Computed values

We ran transition-state theory on r2SCAN+rVV10 on MoCl5 adsorbed on a full inhibitor layer of HCOOH (bound by HCOOH + NH2* → CHO2* + NH3; 4.3 per nm²), less one molecule per cell, on NH₂/NH-terminated amorphous Si₃N₄ (4.3 NH₂/nm², 4.3 NH/nm²) (surface cell area 1.16 nm², p = 10 Pa) (remark: not checked against measurements; one patch of a glass that a learned potential made; the slab has a lower form; with estimated vibrations) and found that its log10 of the equilibrium site occupancy (fraction of sites) by the intact molecule at 400 °C, neglecting reactions is -4.0.
We ran transition-state theory on rev-vdW-DF2//r2SCAN+rVV10 on dichlorobis(cyclopentadienyl)hafnium adsorbed on a full inhibitor layer of acetylacetone (enol) (bound by Hacac + OH* → C5H7O2* + H2O; 3.3 per nm²) on amorphous HfO₂ surface with an OH density of 6.7 nm⁻² (surface cell area 1.19 nm², p = 10 Pa) (remark: not checked against measurements; one patch of a glass that a learned potential made; with estimated vibrations) and found that its log10 of the equilibrium site occupancy (fraction of sites) by the intact molecule at 250 °C, neglecting reactions is -8.7.
When HfCl4 adsorbed on a full inhibitor layer of butanethiol (bound by BuSH → C4H9S* + ½ H2; 6.1 per nm²), less one molecule per cell, on bare (111) face of copper (surface cell area 1.48 nm², p = 10 Pa) is calculated with transition-state theory on rev-vdW-DF2//r2SCAN+rVV10 (remark: not checked against measurements; with estimated vibrations), the log10 of the equilibrium site occupancy (fraction of sites) by the intact molecule at 250 °C, neglecting reactions is -9.1.
When MoCl5 adsorbed on a full inhibitor layer of acetylacetone (enol) (bound by Hacac → C5H7O2* + ½ H2; 2.7 per nm²), less one molecule per cell, on bare (0001) face of cobalt (surface cell area 1.47 nm², p = 10 Pa) is calculated with transition-state theory on r2SCAN+rVV10 (remark: not checked against measurements; the inhibitors move aside, over an unknown barrier; with estimated vibrations), the log10 of the equilibrium site occupancy (fraction of sites) by the intact molecule at 400 °C, neglecting reactions is 0.0.
We ran transition-state theory on r2SCAN+rVV10 on (cyclopentadienyl)tris(dimethylamido)hafnium adsorbed on a full inhibitor layer of trimethoxy(phenyl)silane (bound by SiPh(OMe)3 → SiC9H13O3* + ½ H2; 1.3 per nm²) on bare (110) face of tungsten (surface cell area 1.48 nm², p = 10 Pa) (remark: not checked against measurements; with estimated vibrations) and found that its log10 of the equilibrium site occupancy (fraction of sites) by the intact molecule at 250 °C, neglecting reactions is -4.8.
When H2 adsorbed on bare WC(0001), ending in W (0.88 nm² cell, gas at 10 Pa) is calculated with transition-state theory on r2SCAN+rVV10 (remark: not checked against measurements), the log10 of the equilibrium site occupancy (fraction of sites) by the intact molecule at 250 °C, neglecting reactions is -5.0.
We ran transition-state theory on optB88-vdW//r2SCAN+rVV10 on tetrakis(dimethylamido)hafnium adsorbed on a full inhibitor layer of butylphosphonic acid (bound by BuPO3H2 + OH* → PC4H10O3* + H2O; 5.6 per nm²) on Cu₂O(100) with a bridging OH density of 5.6 nm⁻², as a model of the native oxide on Cu (surface cell area 1.43 nm², p = 10 Pa) (remark: not checked against measurements; with estimated vibrations) and found that its log10 of the equilibrium site occupancy (fraction of sites) by the intact molecule at 250 °C, neglecting reactions is -8.8.
When HfCl4 adsorbed on a full inhibitor layer of acetylacetone (enol) (bound by Hacac → C5H7O2* + ½ H2; 2.5 per nm²), less one molecule per cell, on bare (0001) face of ruthenium (surface cell area 1.57 nm², p = 10 Pa) is calculated with transition-state theory on r2SCAN+rVV10 (remark: not checked against measurements; with estimated vibrations), the log10 of the equilibrium site occupancy (fraction of sites) by the intact molecule at 250 °C, neglecting reactions is 0.0.
When bis(diethylamino)silane adsorbed on a full inhibitor layer of butanethiol (bound by BuSH → C4H9S* + ½ H2; 5.9 per nm²) on bare (110) face of molybdenum (surface cell area 1.54 nm², p = 10 Pa) is calculated with transition-state theory on r2SCAN+rVV10 (remark: not checked against measurements; with estimated vibrations), the log10 of the equilibrium site occupancy (fraction of sites) by the intact molecule at 250 °C, neglecting reactions is -10.8.
We ran transition-state theory on HSE06-D3(BJ)//r2SCAN+rVV10 on MoO2Cl2 adsorbed on a full inhibitor layer of methanesulfonic acid (bound by MeSO3H + OH* → CH3SO3* + H2O; 3.4 per nm²), less one molecule per cell, on amorphous SiO2 with 4.1 OH per nm² (1.45 nm² cell, gas at 10 Pa) (remark: not checked against measurements; one patch of a glass that a learned potential made; the slab has a lower form; with estimated vibrations) and found that its log10 of the equilibrium site occupancy (fraction of sites) by the intact molecule at 400 °C, neglecting reactions is -7.1.
We ran transition-state theory on HSE06-D3(BJ)//r2SCAN+rVV10 on 3-hexyne adsorbed on amorphous WO3 with 4.1 OH per nm² (a model of tungsten's native oxide) (1.46 nm² cell, gas at 10 Pa) (remark: not checked against measurements; one patch of a glass that a learned potential made) and found that its log10 of the equilibrium site occupancy (fraction of sites) by the intact molecule at 250 °C, neglecting reactions is -5.6.
When dichlorodimethylsilane adsorbed on amorphous Al₂O₃ surface with an OH density of 7.2 nm⁻² (surface cell area 1.11 nm², p = 10 Pa) is calculated with transition-state theory on HSE06-D3(BJ)//r2SCAN+rVV10 (remark: not checked against measurements; one patch of a glass that a learned potential made; the slab has a lower form), the log10 of the equilibrium site occupancy (fraction of sites) by the intact molecule at 250 °C, neglecting reactions is -5.0.